First-principles data

## AgCuBrI [P3m1, No. 156]
WC results
remark: without LO-TO splitting
top zone-centre optical mode: 168 1/cm

## ZrTaW [Imma]
PET-OMAD-S (machine-learned potential) results
remark: without LO-TO splitting
top zone-centre optical mode: 239 1/cm

## V$_2$Al [Cmcm, No. 63]
GGA-PBEsol results
remark: without LO-TO splitting
top zone-centre optical mode: 390 1/cm

## FeIr$_2$Ga$_3$ [P4/mmm, No. 123]
GGA-PBEsol results
remark: without LO-TO splitting
top zone-centre optical mode: 270 1/cm

## ordered Ge$_{1.5}$Si$_{0.5}$C [Imm2, No. 44]
GFN1-xTB (tight binding) results
remark: without LO-TO splitting
top zone-centre optical mode: 669 1/cm

## BaAl$_2$TiO$_6$ [R$\bar{3}$, No. 148]
MACE-MPA-0+D3(BJ) (machine-learned potential) results
remark: without LO-TO splitting
top zone-centre optical mode: 644 1/cm

## C30H10F6N2O4S2 [P21/c], at 2 GPa
MACE-MPA-0+D3(BJ) (machine-learned potential) results
remark: without LO-TO splitting
top zone-centre optical mode: 3189 1/cm

## C$_8$H$_6$Se$_2$ [P2$_1$/c, No. 14], pressure: 1.5 GPa
r2SCAN+D3(BJ) results
remark: without LO-TO splitting
top zone-centre optical mode: 3253 1/cm

## Na$_2$Hg$_2$CaBi$_2$ [R$\bar{3}$m, No. 166]
GGA-PBEsol results
remark: without LO-TO splitting
top zone-centre optical mode: 165 1/cm

## BaPdPt$_2$O$_6$ [Cmmm, No. 65]
MACE-MPA-0 (machine-learned potential) results
remark: without LO-TO splitting
top zone-centre optical mode: 562 1/cm

## CoPdSn$_6$ [R$\bar{3}$, No. 148]
SevenNet-0 (machine-learned potential) results
remark: without LO-TO splitting
top zone-centre optical mode: 196 1/cm

## Ta$_3$V$_4$ [I4/mmm, No. 139]
MACE-MPA-0 (machine-learned potential) results
remark: without LO-TO splitting
top zone-centre optical mode: 214 1/cm